{"formula": "Ti₂Ni₂Ga", "sg": "P4/mbm, #127", "case": "(1 0 1) surface plane, 9.6 Å film", "xc": "HSE06", "DOS within ~0.2 eV of EF [states/eV per atom]": 0.428}
{"formula": "Cu3Sn", "sg": "I4/mmm", "case": "(100) surface, 9.6 Å film", "xc": "PBEsol", "DOS within ~0.2 eV of EF [states/eV per atom]": 0.314}